Computed values

S substituting for Ir at the Σ5 (310)[001] symmetric tilt grain boundary in CsCl-type IrAl, substituting for Ir 0.9 Å from the boundary plane, one solute atom per 0.85 nm² by r²SCAN (remark: not checked against measurements) => segregation energy from a substitutional site in bulk IrAl (negative if bound) -1.59 eV
Mn occupying Ir sites at the coincidence-lattice interface of IrAl(110) against Ta-terminated TaN(0001) (WC structure), one impurity atom per 1.14 nm², near-coincidence match of 9:16 surface cells, in-plane rotation 5.9°, misfit accommodated by straining TaN -0.4% and -4.2% by RPBE (remark: not checked against measurements; an idealized interface, with no sites tried inside the TaN) => segregation energy from a substitutional site in bulk IrAl (negative if bound) (most stable site) 0.58 eV
Ti on the Al site at the coincidence interface between IrAl(110) and O-terminated α-quartz SiO2(0001), solute at the most open of the Al sites, 1.27 nm² of interface per solute, matching 10:6 surface unit cells, rotated 0°, SiO2 at 1.4% and -0.6% strain by r²SCAN (remark: not checked against measurements; an idealized interface, with no sites tried inside the SiO2; the partner has distorted; the host has moments that may be an artifact) => segregation energy from a substitutional site in bulk IrAl (negative if bound) -0.12 eV